According to DFT (r2SCAN), Al$_2$Se$_2$S in No. 44 has a phonon thermal conductivity κ$_{ph}$ in the direction where it is highest, from the Boltzmann equation with r2SCAN at 300 K of 20.16 W/mK.
At the DFT (r2SCAN) level, MnTaP in No. 62 shows an atomic volume of 13.2 Å³ per atom.